{"compound": "a Si dangling bond (backed by three O) with added O near the interface of SiO2 on the polar faces of 4H-SiC", "system": "4.6 Å into the amorphous SiO2 from interface 1, the Si face, (0001), of 4H-SiC against SiO2", "method": "r2SCAN meta-GGA", "remark": "one site in one model; shallow levels aren't counted; a lower structure may be missing; the passivant also bonds to other atoms", "stable charge state at the VBM of 4H-SiC [e]": 0.00, "most stable charge state when E_F lies at the CBM of 4H-SiC [e]": -1}